{"formula": "(010)-oriented Li2TaNbO6 surface", "sg": "Amm2", "case": "film thickness 13.3 Å", "xc": "DFT (LDA)", "electron affinity χ [eV]": 4.73}